Computed values

When palladium(100) on a dititanium oxide (01-11) substrate is calculated with r²SCAN+rVV10, the work of separation is 4.32 J/m², the shortest distance across is 2.34 Å and the contact potential is 1.55 eV.